Simulation summary

With PBEsol on rescaled r2SCAN geometries, we obtain for interstitial B in NbSi2 [P6222] (under 1 bar each of B2H6 and H2, if no compound forms) (remark: not checked against measurements) a log₁₀ ceq (dissolved B atoms per host atom, T = 100 °C) of -6.7.